Calculated properties

tetragonal VNi3(101)/cubic AlAs(110), coincidence cell 2
functional: r2SCAN+rVV10 with HSE06 band edges
remark: this method failed a lab check: a barrier's change between two metals on one substrate
electron barrier: 0.836 eV
hole barrier: 1.14 eV